Calculated properties

Calculations on two H trapped at one O vacancy in amorphous Ga–Zn–O with an Ga:Zn cation ratio of 2:1 (mean value over the sites) with HSE06 + transition-state theory with r2SCAN prefactors (remark: a learned potential made the glass; not checked against measurements) yield an order of magnitude (log10) of the per-second rate of the lowest-barrier H hop among the metals at 100 °C, charge state 0 of 2.1, an order of magnitude (log10) of the per-second rate of the lowest-barrier H hop among the metals at 250 °C, charge state 0 of 5.3 and an order of magnitude (log10) of the per-second rate of the lowest-barrier H hop among the metals at 400 °C, charge state 0 of 7.0. With HSE06 (relaxed in HSE06) + transition-state theory with r2SCAN prefactors, we obtain for two H trapped at one O vacancy in amorphous In–Ga–Zn–O with an In:Ga:Zn cation ratio of 2:3:1 (mean value over the sites) (remark: a learned potential made the glass; not checked against measurements; in r2SCAN it would probably ionise first at some sites) an order of magnitude (log10) of the per-second rate of the lowest-barrier H hop among the metals at 100 °C, charge state 0 of -2.4, an order of magnitude (log10) of the per-second rate of the lowest-barrier H hop among the metals at 250 °C, charge state 0 of 1.9 and an order of magnitude (log10) of the per-second rate of the lowest-barrier H hop among the metals at 400 °C, charge state 0 of 4.4.